Computed values

| Crystal | Space group | Functional | Result |
|---|---|---|---|
| CsKGeF$_{6}$ | #149 | r²SCAN + spin-orbit coupling | valence-band spin splitting 0.00 meV; conduction band spin-splitting energy 0.00 meV |
| TlPbYF$_{6}$ | #102 | DFT (r2SCAN) | computed minimum direct band gap with spin-orbit coupling 4.49 eV |
| Zr$_{3}$TiFe$_{8}$ | #160 | DFT (r2SCAN) | average Bader volume per Zr atom 14.4 Å³; average Bader volume per Ti atom 11.6 Å³; average Bader volume per Fe atom 14.9 Å³ |
| ZrRhIrAl | #216 | DFT (r2SCAN) | volume-normalised absorption cross-section of a small spherical particle in water over 400–700 nm 11 μm²/μm³; volume-normalised absorption cross-section of a small spherical particle in water over 700–1350 nm 6.6 μm²/μm³ |
| TaRhAu$_{2}$ | #119 | DFT (r2SCAN) | Re ε$_{r}$ at 633 nm wavelength 16; dielectric loss factor ε″ at 633 nm wavelength 24 |
| BaAuCmSe$_{3}$ | #63 | r²SCAN+rVV10 | heat of formation -1.7 eV/atom |
| ZrRuRhIn | #216 | DFT (r2SCAN) | reflectance at a wavelength of 450 nm 48 %; reflectance at a wavelength of 550 nm 47 %; reflectance at a wavelength of 633 nm 50 %; reflectance at a wavelength of 650 nm 52 % |
| RbLiMnBr4 | P21/m | r²SCAN + spin-orbit coupling | magnetocrystalline anisotropy coefficient 0.025 MJ/m³; E$_{MCA}$ 0.034 meV per magnetic atom |
| AuAlS$_{2}$ | #15 | r²SCAN shifted to the HSE06 gap | refractive index at 589 nm for light polarized along b 2.68; n(589 nm) nearly ⊥ bc 3.10; principal index of refraction at λ = 589 nm with vibration direction 8° from c 3.34 |
| Cs4Ca3InBr12 | Im-3m | hybrid DFT (HSE06) | computed VBM–CBM gap 0.8 eV |
| Sc2NiRh | P4/mmm | DFT (r2SCAN) | electron occupation of the 3d subshell per scandium atom 1.9; scandium 3d band centre (filled states only, Fermi level at zero) -2.45 eV; electron occupation of the 3d subshell per nickel atom 8.9; nickel 3d band centre (filled states only, Fermi level at zero) -2.12 eV; electron occupation of the 4d subshell per rhodium atom 8.4; rhodium 4d band centre (filled states only, Fermi level at zero) -2.92 eV |
| Hf$_{6}$P$_{2}$N | #12 | DFT (r2SCAN) | volume-normalised absorption cross-section of a small spherical particle in water over 400–700 nm 14 μm²/μm³; volume-normalised absorption cross-section of a small spherical particle in water over 700–1350 nm 5.6 μm²/μm³ |
| Cr$_{2}$NiPt$_{6}$ | #69 | DFT (r2SCAN) | plasma frequency ω$_{p}$ 3.72 eV; Fermi velocity v$_{F}$ (rms) 3.31 ×10⁵ m/s; ρ$_{0}$ × λ 13.6 ×10⁻¹⁶ Ω m²; minimum plasma frequency 3.15 eV; ħω_p (max) 4.39 eV; product of bulk resistivity and mean free path (ρ$_{0λ}$) along the optimal axis 10.3 ×10⁻¹⁶ Ω m² |
| La2Pt8Ge | Amm2 | DFT (r2SCAN) | electron occupation of the 5d subshell per lanthanum atom 2.0; lanthanum 5d band centre (filled states only, Fermi level at zero) -3.31 eV; electron occupation of the 4f subshell per lanthanum atom 0.2; lanthanum 4f band centre (filled states only, Fermi level at zero) -2.28 eV; electron occupation of the 5d subshell per platinum atom 9.0; platinum 5d band centre (filled states only, Fermi level at zero) -3.35 eV |
| ZrPd2 | I4/mmm | DFT (r2SCAN) | electron occupation of the 4d subshell per zirconium atom 2.8; zirconium 4d band centre (filled states only, Fermi level at zero) -2.47 eV; electron occupation of the 4d subshell per palladium atom 9.3; palladium 4d band centre (filled states only, Fermi level at zero) -3.08 eV |
| CuGa5Te8 | C2 | r²SCAN+rVV10 | B/G 1.64; longitudinal elastic wave velocity (v$_{l}$) 3.48 km/s; transverse speed of sound 2.01 km/s; mean sound speed 2.24 km/s; θ$_{D}$ 215 K; glass limit of κ$_{lat}$ 0.44 W/m·K |